Ti₃Cu (Pm-3n), neutral antisite Ti on the Cu sublattice, 32-atom cell, Ti-rich; SOGGA (remark: doubtful: it includes the strain energy of another functional's geometry); formation energy 0.76 eV
stannite-type CZGeS, Ir substituting for Cu, 1 in 8; PBEsol (remark: doubtful: the moment doesn't fit the electron count, so bands are partly filled on this k-mesh); net spin moment of the cell 0.667 μB; largest spin moment on one atom 0.265 μB